Relaxed structures from a DFT study of B on Ga's site next to In on Ga's site in GaN (P63mc)

They can include metastable forms and reference structures, such as a clean host or a free molecule. Learned potentials proposed many of the starting structures, and made any amorphous part.

A periodic cell (BGa148InN150, charge +1, net moment 1 μB), relaxed in HSE06:
300
Lattice="15.9242 0 0 -7.9621 13.7908 0 0 0 15.534" pbc="T T T"
Ga 3.186 1.84 0.001
Ga 9.556 1.84 0.001
Ga 1.594 4.596 0
Ga 11.147 4.595 0.003
Ga -4.778 10.112 0.004
Ga 4.777 10.114 -0.001
N -0.001 1.842 1.949
N -1.591 4.597 1.949
N 9.554 7.343 1.943
N -1.576 10.115 1.875
N 7.953 10.117 1.944
N -6.379 12.879 1.938
N -3.163 12.867 1.949
N 3.186 12.873 1.949
N 3.191 1.834 1.958
N 6.374 1.837 1.952
N 9.551 1.836 1.958
N 12.739 1.841 1.951
N 1.594 4.602 1.957
N 4.779 4.596 1.952
N 7.962 4.593 1.95
N 11.149 4.603 1.96
N -3.177 7.358 1.953
N 0.001 7.366 1.958
N 3.185 7.356 1.952
N 6.369 7.354 1.952
N -4.765 10.109 1.986
N 1.589 10.114 1.954
N 4.769 10.114 1.954
N -0.004 12.863 1.96
N 6.368 12.873 1.952
Ga -3.135 9.197 2.52
Ga -0.007 9.206 2.535
Ga -1.587 11.923 2.541
Ga 1.589 0.925 2.585
Ga 4.787 0.917 2.587
Ga 7.96 0.914 2.59
Ga 11.149 0.921 2.586
Ga 14.332 0.922 2.587
Ga 0.002 3.677 2.586
Ga 3.187 3.677 2.588
Ga 6.371 3.676 2.586
Ga 9.554 3.678 2.588
Ga 12.741 3.678 2.587
Ga -1.586 6.427 2.578
Ga 1.595 6.44 2.588
Ga 4.777 6.434 2.587
Ga 7.959 6.429 2.585
Ga 11.149 6.444 2.588
Ga 3.181 9.192 2.588
Ga 6.362 9.193 2.586
Ga 9.532 9.178 2.564
Ga -4.782 11.983 2.555
Ga 1.601 11.956 2.58
Ga 4.778 11.954 2.587
Ga 7.96 11.954 2.585
N 1.586 0.941 4.537
N 4.813 0.879 4.543
N 7.943 0.857 4.546
N 11.146 0.919 4.539
N 14.33 0.923 4.541
N 0.002 3.684 4.538
N 3.184 3.677 4.542
N 6.369 3.664 4.54
N 9.559 3.676 4.543
N 12.742 3.685 4.54
N -1.571 6.421 4.529
N 4.765 6.437 4.541
N 7.953 6.417 4.539
N 1.559 6.482 4.543
N 11.191 6.497 4.547
N 9.48 9.137 4.501
N 3.122 9.203 4.543
N 6.338 9.193 4.54
N -2.796 9.282 4.518
N 1.599 11.955 4.532
N 4.773 11.953 4.54
N 7.965 11.952 4.54
N -4.777 12.086 4.485
N -0.213 9.348 4.56
N -1.577 11.629 4.563
B -1.532 10.094 4.651
Ga -0.003 1.849 5.176
Ga 3.196 1.825 5.17
Ga 6.378 1.828 5.18
Ga 9.547 1.821 5.172
Ga 12.737 1.843 5.175
Ga -1.586 4.591 5.178
Ga 1.585 4.614 5.171
Ga 4.777 4.595 5.176
Ga 7.958 4.586 5.178
Ga 11.158 4.617 5.172
Ga 9.539 7.334 5.178
Ga -3.094 7.386 5.173
Ga -0.045 7.41 5.168
Ga 3.174 7.362 5.178
Ga 6.363 7.352 5.175
In -4.687 10.109 5.158
Ga 1.53 10.141 5.173
Ga 4.746 10.115 5.173
Ga 7.937 10.109 5.173
Ga -3.153 12.821 5.169
Ga -0.013 12.788 5.171
Ga -6.382 12.903 5.176
Ga 3.188 12.876 5.177
Ga 6.368 12.872 5.175
N -0.001 1.841 7.129
N 3.187 1.835 7.123
N 6.371 1.836 7.13
N 9.553 1.836 7.123
N 12.738 1.841 7.128
N -1.592 4.603 7.13
N 1.592 4.6 7.123
N 4.778 4.596 7.127
N 7.961 4.594 7.129
N 11.148 4.602 7.123
N -3.18 7.368 7.121
N -0.001 7.366 7.117
N 3.184 7.357 7.128
N 6.368 7.354 7.128
N 9.552 7.355 7.131
N 1.585 10.112 7.12
N 4.771 10.115 7.125
N 7.959 10.112 7.128
N -6.365 12.87 7.131
N -3.179 12.862 7.119
N -0.009 12.862 7.119
N 3.18 12.871 7.129
N 6.37 12.872 7.128
N -4.776 10.107 7.265
N -1.596 10.11 7.423
Ga 1.591 0.922 7.766
Ga 4.777 0.923 7.76
Ga 7.965 0.921 7.759
Ga 11.147 0.921 7.765
Ga 14.331 0.921 7.764
Ga 0.001 3.679 7.766
Ga 3.185 3.677 7.759
Ga 6.369 3.677 7.767
Ga 9.555 3.677 7.76
Ga 12.739 3.679 7.764
Ga -1.589 6.436 7.771
Ga 1.595 6.433 7.758
Ga 4.777 6.434 7.764
Ga 7.958 6.431 7.768
Ga 11.144 6.435 7.761
Ga -3.222 9.155 7.849
Ga 0.049 9.168 7.799
Ga 3.188 9.194 7.761
Ga 6.363 9.193 7.763
Ga 9.529 9.184 7.796
Ga -4.779 11.966 7.803
Ga -1.594 12.004 7.803
Ga 1.592 11.953 7.769
Ga 4.777 11.953 7.764
Ga 7.961 11.952 7.767
N 1.592 0.921 9.718
N 4.777 0.918 9.713
N 7.964 0.918 9.712
N 11.147 0.92 9.716
N 14.331 0.92 9.717
N 0.001 3.679 9.717
N 3.185 3.677 9.712
N 6.369 3.676 9.718
N 9.555 3.677 9.713
N 12.739 3.679 9.716
N -1.592 6.436 9.719
N 1.59 6.436 9.711
N 4.776 6.435 9.716
N 7.961 6.434 9.72
N 11.149 6.437 9.716
N 0.009 9.19 9.744
N 3.183 9.195 9.713
N 6.366 9.194 9.716
N 9.543 9.189 9.743
N -4.777 11.962 9.745
N -1.593 11.96 9.748
N 1.592 11.952 9.717
N 4.776 11.952 9.716
N 7.962 11.951 9.721
N -3.186 9.183 9.781
Ga -0.001 1.84 10.353
Ga 3.184 1.841 10.353
Ga 6.371 1.838 10.352
Ga 9.556 1.841 10.352
Ga 12.739 1.839 10.353
Ga -1.592 4.593 10.355
Ga 1.594 4.596 10.352
Ga 4.776 4.596 10.353
Ga 7.962 4.595 10.353
Ga 11.145 4.595 10.352
Ga -3.186 7.336 10.38
Ga 0.003 7.343 10.365
Ga 9.552 7.349 10.364
Ga 3.184 7.355 10.352
Ga 6.368 7.354 10.354
Ga -4.792 10.118 10.372
Ga -1.587 10.114 10.377
Ga 1.604 10.118 10.364
Ga 4.777 10.114 10.353
Ga 7.952 10.114 10.365
Ga -6.377 12.878 10.366
Ga -3.191 12.882 10.376
Ga 0.01 12.879 10.365
Ga 3.188 12.874 10.354
Ga 6.368 12.873 10.353
N 0 1.84 12.306
N 3.186 1.84 12.306
N 6.371 1.837 12.306
N 9.555 1.839 12.306
N 12.739 1.84 12.306
N -1.592 4.596 12.308
N 1.594 4.597 12.306
N 4.777 4.596 12.306
N 7.963 4.595 12.306
N 11.146 4.596 12.306
N -3.184 7.347 12.324
N 0.001 7.35 12.312
N 3.184 7.355 12.306
N 6.369 7.355 12.306
N 9.555 7.353 12.316
N -4.783 10.116 12.321
N -1.59 10.114 12.324
N 1.598 10.116 12.312
N 4.777 10.114 12.306
N 7.959 10.113 12.316
N -6.372 12.873 12.317
N -3.187 12.875 12.322
N 0.006 12.875 12.311
N 3.185 12.873 12.307
N 6.368 12.873 12.305
Ga 1.592 0.924 12.943
Ga 4.777 0.926 12.947
Ga 7.964 0.924 12.945
Ga 11.147 0.921 12.942
Ga 14.331 0.92 12.942
Ga 0.002 3.677 12.942
Ga 3.186 3.678 12.943
Ga 6.37 3.678 12.941
Ga 9.555 3.677 12.944
Ga 12.738 3.677 12.943
Ga -1.589 6.43 12.95
Ga 1.597 6.432 12.945
Ga 4.777 6.434 12.941
Ga 7.959 6.433 12.943
Ga 11.143 6.429 12.95
Ga -3.191 9.191 12.94
Ga 0.009 9.189 12.936
Ga 3.189 9.192 12.944
Ga 6.366 9.192 12.944
Ga -1.589 11.96 12.938
Ga 1.597 11.955 12.947
Ga 4.778 11.952 12.942
Ga 7.957 11.954 12.944
Ga 9.55 9.193 12.951
Ga -4.781 11.954 12.953
N 1.594 0.924 14.896
N 4.778 0.922 14.9
N 7.964 0.92 14.9
N 11.147 0.921 14.897
N 14.332 0.921 14.895
N 0.002 3.679 14.896
N 3.185 3.677 14.898
N 6.37 3.677 14.895
N 9.556 3.677 14.899
N 12.739 3.679 14.897
N -1.588 6.435 14.903
N 1.594 6.435 14.9
N 4.777 6.435 14.896
N 7.959 6.433 14.895
N 11.148 6.433 14.901
N -3.19 9.191 14.895
N 0.011 9.189 14.886
N 3.186 9.193 14.898
N 6.366 9.192 14.897
N 9.554 9.194 14.908
N -4.776 11.951 14.911
N -1.587 11.96 14.886
N 1.594 11.953 14.902
N 4.777 11.952 14.896
N 7.958 11.953 14.895
Ga -0.001 1.84 15.53
Ga 6.372 1.841 15.532
Ga 12.74 1.839 15.531
Ga -1.591 4.592 15.53
Ga 4.778 4.596 15.531
Ga 7.962 4.595 15.531
Ga 9.551 7.348 15.527
Ga -3.184 7.35 15.523
Ga 0.005 7.354 15.526
Ga 3.188 7.354 15.532
Ga 6.369 7.354 15.532
Ga -1.585 10.115 15.471
Ga 1.598 10.113 15.524
Ga 7.955 10.116 15.527
Ga -6.378 12.877 15.523
Ga -3.178 12.876 15.521
Ga 0.003 12.874 15.528
Ga 3.189 12.874 15.53
Ga 6.368 12.874 15.532

A periodic cell (BGa148InN150), relaxed in HSE06:
300
Lattice="15.9242 0 0 -7.9621 13.7908 0 0 0 15.534" pbc="T T T"
Ga 9.624 1.844 0
Ga 11.135 4.51 0.003
Ga 4.788 4.594 0
Ga 7.955 4.594 0.001
Ga -3.197 7.379 0
Ga 6.374 7.357 -0.001
Ga -4.786 10.122 0.001
Ga 4.78 10.115 0
Ga -6.382 12.869 0.002
Ga -3.187 12.873 -0.001
Ga 0.011 12.878 0.001
Ga 3.231 12.918 0.004
Ga 6.315 12.931 -0.001
N 12.728 1.839 1.673
N -0.008 1.843 1.946
N 3.178 1.837 1.949
N 6.371 1.837 1.95
N 9.556 1.841 1.947
N 11.143 4.588 1.949
N 9.558 7.351 1.95
N 7.96 10.117 1.95
N 3.188 12.87 1.95
N 6.361 12.875 1.945
N 1.593 4.596 1.953
N 4.778 4.596 1.954
N 7.959 4.597 1.953
N -3.185 7.357 1.954
N -0.003 7.356 1.953
N 3.183 7.355 1.952
N 6.371 7.355 1.952
N -4.78 10.115 1.954
N -1.594 10.114 1.952
N 1.594 10.119 1.951
N 4.777 10.111 1.952
N -6.373 12.87 1.953
N -3.187 12.871 1.952
N 0 12.871 1.952
N -1.596 4.594 2.09
Ga 11.175 0.935 2.515
Ga 14.292 0.941 2.509
Ga 1.583 0.918 2.583
Ga 4.775 0.92 2.583
Ga 7.966 0.919 2.582
Ga 12.721 3.63 2.551
Ga 0.014 3.671 2.617
Ga 3.186 3.676 2.589
Ga 6.369 3.675 2.589
Ga 9.547 3.676 2.588
Ga -1.596 6.449 2.618
Ga 1.59 6.436 2.589
Ga 4.777 6.436 2.587
Ga 7.963 6.435 2.588
Ga 11.15 6.428 2.584
Ga -3.188 9.196 2.59
Ga 0.001 9.198 2.587
Ga 3.184 9.194 2.588
Ga 6.37 9.194 2.588
Ga 9.552 9.193 2.584
Ga 4.776 11.949 2.585
Ga -4.781 11.953 2.589
Ga -1.593 11.953 2.588
Ga 1.595 11.958 2.585
Ga 7.955 11.958 2.581
N 1.587 0.918 4.537
N 4.775 0.92 4.539
N 7.963 0.919 4.536
N 11.16 0.926 4.489
N 14.312 0.93 4.488
N 3.184 3.677 4.543
N 6.369 3.676 4.542
N 9.549 3.678 4.537
N 12.727 3.653 4.516
N 1.59 6.435 4.545
N 4.777 6.435 4.541
N 7.961 6.435 4.541
N 11.148 6.432 4.54
N -3.187 9.195 4.544
N 0 9.195 4.542
N 3.184 9.195 4.541
N 6.369 9.194 4.541
N 9.552 9.193 4.539
N 4.776 11.949 4.535
N -4.78 11.953 4.542
N -1.594 11.953 4.541
N 1.592 11.955 4.538
N 7.958 11.954 4.535
N 0.009 3.673 4.561
N -1.595 6.445 4.564
Ga -0.012 1.831 5.164
Ga 3.181 1.837 5.175
Ga 6.37 1.837 5.176
Ga 9.562 1.835 5.156
Ga 12.735 1.832 5.175
Ga -1.601 4.589 5.156
Ga 1.595 4.597 5.188
Ga 4.777 4.596 5.177
Ga 7.961 4.596 5.178
Ga 11.147 4.589 5.167
Ga -3.19 7.357 5.187
Ga 0.001 7.358 5.187
Ga 3.184 7.356 5.176
Ga 6.369 7.355 5.177
Ga 9.555 7.353 5.175
Ga -4.781 10.114 5.177
Ga -1.593 10.114 5.177
Ga 1.593 10.117 5.176
Ga 4.777 10.114 5.177
Ga 7.96 10.116 5.175
Ga -6.374 12.871 5.175
Ga -3.187 12.872 5.176
Ga 0 12.872 5.176
Ga 3.186 12.88 5.155
Ga 6.364 12.881 5.153
N -0.006 1.835 7.121
N 3.182 1.836 7.129
N 6.37 1.837 7.13
N 9.556 1.836 7.114
N 12.737 1.836 7.125
N -1.598 4.593 7.119
N 1.59 4.595 7.14
N 4.777 4.596 7.131
N 7.963 4.595 7.133
N 11.146 4.594 7.123
N -3.188 7.354 7.14
N -0.001 7.356 7.139
N 3.185 7.356 7.13
N 6.37 7.355 7.131
N 9.554 7.354 7.13
N -4.78 10.113 7.131
N -1.594 10.114 7.131
N 1.592 10.115 7.131
N 4.777 10.116 7.132
N 7.961 10.115 7.13
N -6.373 12.871 7.129
N -3.186 12.871 7.13
N 0 12.872 7.131
N 3.185 12.874 7.114
N 6.367 12.874 7.112
Ga 1.587 0.92 7.764
Ga 4.776 0.919 7.767
Ga 7.965 0.921 7.765
Ga 11.142 0.916 7.758
Ga 14.33 0.915 7.758
Ga -0.009 3.674 7.765
Ga 3.185 3.675 7.766
Ga 6.369 3.676 7.766
Ga 9.557 3.672 7.764
Ga 12.739 3.677 7.761
Ga -1.595 6.428 7.768
Ga 1.593 6.437 7.767
Ga 4.777 6.436 7.766
Ga 7.962 6.435 7.766
Ga 11.143 6.431 7.767
Ga -3.187 9.195 7.767
Ga -0.001 9.197 7.768
Ga 3.184 9.195 7.766
Ga 6.369 9.195 7.766
Ga 9.552 9.193 7.767
Ga -4.78 11.953 7.765
Ga -1.593 11.953 7.766
Ga 1.596 11.955 7.764
Ga 4.776 11.958 7.761
Ga 7.956 11.955 7.763
N 1.587 0.92 9.72
N 4.776 0.92 9.722
N 7.967 0.922 9.723
N 11.142 0.916 9.707
N 14.33 0.914 9.706
N -0.009 3.673 9.729
N 3.186 3.674 9.718
N 6.37 3.675 9.719
N 9.557 3.67 9.723
N 12.738 3.676 9.715
N -1.594 6.427 9.729
N 1.594 6.437 9.717
N 4.777 6.435 9.719
N 7.962 6.434 9.72
N 11.143 6.428 9.722
N -3.186 9.196 9.719
N 0 9.197 9.72
N 3.184 9.195 9.72
N 6.369 9.194 9.72
N 9.552 9.192 9.722
N -4.78 11.953 9.719
N -1.592 11.953 9.72
N 1.597 11.956 9.721
N 4.776 11.958 9.722
N 7.954 11.955 9.721
Ga 12.736 1.831 10.328
Ga 1.593 4.597 10.344
Ga -3.19 7.356 10.349
Ga 0.002 7.357 10.349
Ga -0.012 1.828 10.36
Ga 3.181 1.837 10.357
Ga 6.371 1.837 10.357
Ga 9.563 1.832 10.369
Ga -1.603 4.589 10.378
Ga 4.778 4.596 10.354
Ga 7.963 4.594 10.352
Ga 11.15 4.589 10.363
Ga 3.186 7.356 10.356
Ga 6.37 7.355 10.355
Ga 9.555 7.353 10.359
Ga -4.78 10.114 10.355
Ga -1.593 10.114 10.356
Ga 1.594 10.117 10.356
Ga 4.777 10.116 10.353
Ga 7.96 10.116 10.357
Ga -6.374 12.871 10.354
Ga -3.187 12.871 10.356
Ga 0.001 12.872 10.355
Ga 3.186 12.88 10.367
Ga 6.366 12.88 10.368
N -0.026 1.817 12.318
N 3.177 1.835 12.313
N 6.375 1.835 12.313
N 9.578 1.828 12.332
N 12.734 1.822 12.258
N 1.6 4.6 12.293
N 4.78 4.596 12.306
N 7.962 4.595 12.305
N 11.154 4.581 12.323
N 9.559 7.35 12.315
N -3.196 7.36 12.298
N 0.005 7.36 12.3
N 3.186 7.357 12.309
N 6.371 7.355 12.309
N -4.781 10.115 12.307
N -1.593 10.114 12.31
N 1.596 10.123 12.311
N 4.778 10.116 12.306
N 7.96 10.119 12.313
N -6.374 12.869 12.307
N -3.187 12.871 12.309
N 0.002 12.872 12.309
N 3.189 12.891 12.329
N 6.363 12.892 12.331
N -1.615 4.58 12.358
Ga 1.579 0.914 12.947
Ga 4.776 0.919 12.946
Ga 7.973 0.918 12.949
Ga 0.023 3.661 12.919
Ga 3.188 3.677 12.942
Ga 6.371 3.676 12.943
Ga 9.548 3.673 12.945
Ga 1.592 6.435 12.941
Ga 4.778 6.435 12.945
Ga 7.963 6.433 12.944
Ga 11.153 6.422 12.948
Ga -1.597 6.456 12.923
Ga -3.189 9.197 12.943
Ga 0.003 9.2 12.944
Ga 3.186 9.196 12.944
Ga 6.369 9.195 12.943
Ga 9.553 9.193 12.946
Ga -4.782 11.953 12.944
Ga -1.592 11.954 12.944
Ga 1.599 11.963 12.949
Ga 4.776 11.951 12.947
Ga 7.953 11.962 12.949
Ga 11.19 0.936 12.996
Ga 14.281 0.943 12.993
Ga 12.71 3.601 12.971
N 0.122 3.609 14.846
N 1.554 0.906 14.9
N 4.778 0.921 14.899
N 8.008 0.925 14.903
N 12.616 3.332 14.94
N 3.209 3.673 14.894
N 6.373 3.674 14.895
N 9.528 3.669 14.892
N 1.591 6.435 14.897
N 4.78 6.436 14.899
N 7.965 6.432 14.897
N 11.171 6.38 14.905
N -1.601 6.541 14.857
N -3.197 9.213 14.896
N 0.015 9.222 14.897
N 3.187 9.198 14.897
N 6.369 9.195 14.896
N 9.55 9.191 14.901
N 4.776 11.947 14.894
N -4.786 11.958 14.897
N -1.587 11.961 14.898
N 1.624 11.994 14.902
N 7.926 11.99 14.903
N 11.36 1.02 14.986
N 14.092 1.052 14.98
Ga -0.058 1.824 15.531
Ga 3.168 1.835 15.528
Ga 6.388 1.836 15.53
B 12.696 1.818 15.519
In -1.637 4.531 15.516
Ga 1.625 4.59 15.532
Ga 9.565 7.337 15.531
Ga 0.008 7.38 15.531
Ga 3.186 7.358 15.532
Ga -1.592 10.121 15.532
Ga 1.609 10.141 15.532
Ga 7.951 10.129 15.531

A periodic cell (BGa148InN150, charge +1, net moment 1 μB), relaxed in DD-r2SCAN (18.4% exact exchange):
300
Lattice="15.8551 0 0 -7.9275 13.7309 0 0 0 15.4707" pbc="T T T"
Ga 3.171 1.832 0.002
Ga 6.344 1.833 -0.001
Ga 9.514 1.832 0.002
Ga 1.587 4.576 0
Ga 11.098 4.575 0.004
Ga 3.174 7.322 -0.001
Ga 6.34 7.322 -0.001
Ga -4.758 10.068 0.006
Ga 4.756 10.07 0
Ga 6.34 12.818 -0.002
N -0.002 1.834 1.941
N 3.177 1.826 1.95
N 6.346 1.829 1.944
N 9.51 1.828 1.95
N 12.683 1.833 1.943
N -1.584 4.576 1.941
N 1.586 4.582 1.949
N 4.757 4.576 1.944
N 7.927 4.573 1.943
N -3.163 7.326 1.945
N 3.17 7.325 1.945
N 6.341 7.322 1.945
N 9.512 7.311 1.935
N -1.569 10.071 1.869
N 1.582 10.07 1.947
N 4.748 10.07 1.946
N 7.918 10.073 1.936
N -6.352 12.823 1.93
N -3.15 12.812 1.941
N 3.171 12.818 1.942
N 6.34 12.818 1.944
N 11.1 4.583 1.952
N 0 7.334 1.951
N -4.745 10.065 1.979
N -0.004 12.807 1.953
Ga -3.122 9.156 2.511
Ga -0.006 9.166 2.526
Ga -4.762 11.932 2.545
Ga -1.58 11.872 2.532
Ga 1.582 0.921 2.576
Ga 4.766 0.914 2.578
Ga 7.925 0.911 2.58
Ga 11.1 0.917 2.576
Ga 14.269 0.918 2.577
Ga 0.001 3.661 2.576
Ga 3.173 3.661 2.578
Ga 6.342 3.66 2.576
Ga 9.512 3.662 2.579
Ga 12.685 3.662 2.577
Ga -1.58 6.398 2.568
Ga 1.588 6.412 2.578
Ga 4.756 6.406 2.577
Ga 7.924 6.401 2.575
Ga 11.1 6.416 2.578
Ga 9.488 9.138 2.554
Ga 3.167 9.152 2.578
Ga 6.334 9.153 2.576
Ga 1.594 11.904 2.571
Ga 4.757 11.902 2.577
Ga 7.925 11.902 2.575
N 1.578 0.937 4.519
N 4.792 0.876 4.524
N 7.908 0.854 4.527
N 11.097 0.916 4.52
N 14.267 0.919 4.523
N 6.341 3.648 4.522
N 0.001 3.668 4.52
N 3.169 3.661 4.523
N 9.517 3.66 4.525
N 12.686 3.669 4.522
N -1.564 6.393 4.511
N 4.743 6.409 4.522
N 7.917 6.389 4.521
N 1.552 6.453 4.525
N 11.142 6.468 4.529
N 9.434 9.096 4.482
N -2.786 9.238 4.5
N 3.109 9.162 4.524
N 6.309 9.153 4.522
N -0.208 9.305 4.542
N -1.571 11.583 4.545
N 1.591 11.903 4.514
N 4.751 11.901 4.521
N 7.93 11.9 4.522
N -4.757 12.036 4.466
B -1.525 10.049 4.635
Ga 3.182 1.817 5.149
Ga -0.044 7.377 5.148
In -4.669 10.064 5.137
Ga -3.139 12.767 5.149
Ga -0.004 1.842 5.156
Ga 6.35 1.821 5.16
Ga 9.505 1.813 5.152
Ga 12.681 1.835 5.155
Ga -1.579 4.571 5.158
Ga 1.578 4.593 5.151
Ga 4.756 4.575 5.155
Ga 7.922 4.565 5.158
Ga 11.109 4.597 5.152
Ga 3.16 7.33 5.157
Ga 6.334 7.32 5.154
Ga 9.496 7.302 5.158
Ga -3.081 7.353 5.153
Ga 1.525 10.097 5.153
Ga 4.724 10.071 5.153
Ga 7.901 10.065 5.153
Ga -0.014 12.734 5.151
Ga -6.356 12.848 5.156
Ga 3.173 12.821 5.157
Ga 6.339 12.817 5.155
N -0.001 1.834 7.1
N 3.173 1.827 7.094
N 6.343 1.828 7.101
N 9.512 1.829 7.094
N 12.682 1.833 7.099
N -1.585 4.583 7.101
N 1.584 4.58 7.094
N 4.757 4.576 7.099
N 7.926 4.574 7.101
N 11.099 4.582 7.095
N -3.167 7.336 7.092
N -0.002 7.334 7.088
N 3.169 7.325 7.099
N 6.34 7.322 7.099
N 9.51 7.323 7.103
N 1.578 10.069 7.092
N 4.749 10.071 7.096
N 7.923 10.069 7.099
N -6.338 12.814 7.102
N -3.166 12.806 7.09
N -0.009 12.807 7.09
N 3.166 12.815 7.1
N 6.341 12.816 7.099
N -4.757 10.064 7.239
N -1.59 10.066 7.387
Ga 1.583 0.918 7.735
Ga 4.755 0.919 7.729
Ga 7.93 0.917 7.728
Ga 11.099 0.917 7.734
Ga 14.268 0.917 7.733
Ga 0 3.663 7.735
Ga 3.171 3.661 7.728
Ga 6.341 3.661 7.736
Ga 9.513 3.661 7.729
Ga 12.683 3.663 7.734
Ga -1.583 6.408 7.74
Ga 1.588 6.404 7.727
Ga 4.756 6.406 7.734
Ga 7.922 6.404 7.737
Ga 11.095 6.407 7.73
Ga 3.174 9.154 7.731
Ga 6.335 9.153 7.732
Ga 1.585 11.901 7.738
Ga 4.756 11.902 7.734
Ga 7.926 11.9 7.736
Ga -3.21 9.115 7.818
Ga 0.049 9.128 7.767
Ga 9.486 9.145 7.766
Ga -4.76 11.915 7.773
Ga -1.587 11.953 7.771
N 1.584 0.917 9.679
N 4.756 0.914 9.674
N 7.929 0.914 9.673
N 11.098 0.916 9.677
N 14.268 0.917 9.677
N 0 3.663 9.678
N 3.17 3.661 9.673
N 6.341 3.66 9.679
N 9.513 3.661 9.674
N 12.683 3.663 9.677
N -1.586 6.409 9.68
N 1.583 6.408 9.672
N 4.754 6.407 9.677
N 7.926 6.406 9.681
N 11.1 6.409 9.677
N -3.172 9.143 9.741
N 9.501 9.149 9.704
N 0.008 9.15 9.703
N 3.169 9.155 9.674
N 6.338 9.154 9.677
N -4.757 11.91 9.707
N -1.587 11.908 9.707
N 1.584 11.9 9.678
N 4.755 11.9 9.677
N 7.927 11.9 9.681
Ga -0.002 1.832 10.312
Ga 3.17 1.833 10.311
Ga 6.342 1.83 10.311
Ga 9.513 1.833 10.311
Ga 12.684 1.832 10.312
Ga -1.585 4.573 10.313
Ga 1.587 4.576 10.311
Ga 4.755 4.576 10.311
Ga 7.927 4.575 10.312
Ga 11.097 4.575 10.311
Ga -3.172 7.305 10.339
Ga 0.002 7.312 10.323
Ga 3.17 7.323 10.31
Ga 6.34 7.323 10.312
Ga 9.51 7.317 10.323
Ga -4.771 10.074 10.33
Ga -1.581 10.07 10.336
Ga 1.596 10.074 10.323
Ga 4.755 10.07 10.312
Ga 7.917 10.07 10.324
Ga -6.35 12.822 10.325
Ga -3.177 12.826 10.335
Ga 0.009 12.823 10.323
Ga 3.173 12.818 10.313
Ga 6.34 12.817 10.311
N -0.001 1.832 12.256
N 3.172 1.832 12.256
N 6.343 1.829 12.256
N 9.513 1.832 12.256
N 12.683 1.832 12.256
N -1.586 4.576 12.258
N 1.586 4.577 12.256
N 4.756 4.576 12.256
N 7.928 4.575 12.257
N 11.097 4.576 12.256
N -3.171 7.315 12.274
N 0.001 7.318 12.262
N 3.17 7.323 12.256
N 6.34 7.323 12.257
N 9.513 7.321 12.267
N -4.762 10.072 12.271
N -1.583 10.07 12.274
N 1.59 10.072 12.262
N 4.755 10.07 12.256
N 7.924 10.07 12.266
N -6.344 12.818 12.267
N -3.174 12.819 12.272
N 0.005 12.819 12.261
N 3.171 12.817 12.257
N 6.34 12.817 12.255
Ga 1.585 0.92 12.891
Ga 4.756 0.922 12.895
Ga 7.929 0.92 12.893
Ga 11.099 0.917 12.89
Ga 14.269 0.916 12.89
Ga 0.001 3.661 12.89
Ga 3.171 3.662 12.892
Ga 6.342 3.662 12.889
Ga 9.513 3.661 12.892
Ga 12.683 3.661 12.891
Ga -1.583 6.402 12.898
Ga 1.589 6.404 12.893
Ga 4.756 6.406 12.889
Ga 7.923 6.405 12.891
Ga 11.095 6.401 12.898
Ga 0.009 9.149 12.885
Ga -3.178 9.151 12.889
Ga 3.175 9.152 12.892
Ga 6.338 9.152 12.892
Ga 9.508 9.153 12.899
Ga -4.761 11.902 12.901
Ga -1.582 11.909 12.886
Ga 1.589 11.903 12.895
Ga 4.757 11.901 12.89
Ga 7.922 11.902 12.892
N 1.586 0.92 14.835
N 4.757 0.918 14.839
N 7.929 0.916 14.84
N 11.098 0.917 14.836
N 14.269 0.917 14.835
N 0.002 3.663 14.835
N 3.171 3.661 14.838
N 6.342 3.661 14.834
N 9.514 3.661 14.839
N 12.683 3.663 14.837
N -1.582 6.407 14.843
N 1.587 6.407 14.839
N 4.756 6.407 14.835
N 7.924 6.405 14.835
N 11.099 6.405 14.841
N 0.011 9.149 14.826
N -3.177 9.151 14.835
N 3.172 9.153 14.838
N 6.338 9.152 14.837
N 9.513 9.154 14.848
N -1.581 11.908 14.826
N 1.586 11.901 14.841
N 4.756 11.9 14.836
N 7.923 11.902 14.834
N -4.756 11.899 14.851
Ga -1.579 10.071 15.41
Ga -0.001 1.832 15.467
Ga 12.684 1.832 15.468
Ga -1.585 4.572 15.467
Ga 4.757 4.576 15.469
Ga 7.926 4.575 15.468
Ga -3.171 7.318 15.461
Ga 0.004 7.322 15.464
Ga 9.509 7.316 15.464
Ga 1.59 10.07 15.462
Ga 7.92 10.072 15.464
Ga -6.351 12.821 15.46
Ga -3.165 12.82 15.459
Ga 0.002 12.818 15.466
Ga 3.175 12.819 15.467
